Computed values

In-for-Ni substitution in amorphous Ni$_{55}$W$_{45}$, averaged over the different sites; r²SCAN (remark: not checked against measurements; a learned potential made the glass; only 1 site gave a value; sites were chosen for an easy hop of the host's atom); E$_{b}$(solute–V_Ni), neighbouring pair, positive for attraction -0.43 eV